Computed values

RPBE at r²SCAN's lattice gives Si on Hf's site next to interstitial H in monoclinic HfO2 (P21/c) (charge -1, C1 symmetry, local vibrational mode: the 3rd highest of 6) (remark: its lab check passed, but had no case like this) a harmonic frequency of 929 cm-1.
rev-vdW-DF2 predicts that the band of the antisymmetric Si-H stretch of SiH2 bonded to two Ge (one mode per cell) at the reacting site after the step SiH2(g) → SiH2* (at neighbouring atoms of two dimers in one row (bare Ge and bare Ge)) on (2×1) reconstruction of clean Si(001) (cell area 2.4 nm²) (remark: the product may have lower forms) has a harmonic vibrational frequency of 2104 cm-1.